DFT results

formula	system	theory	remark	NQCC C_Q for ¹⁷O [MHz]
InGaZnO<sub>4</sub> with an amorphous structure	O atom (bonded to 1 In, 1 Ga and 1 Zn; 2.59 Å from the defect) at an O vacancy (charge +2; the missing O was bonded to 1 Ga and 2 Zn; nearest metals Zn at 1.9 Å, Ga at 2.1 Å, Zn at 2.6 Å, Zn at 2.8 Å and Zn at 3.3 Å)	HSE06 on r2SCAN geometries	such values missed their lab check; a learned potential made the glass	3.92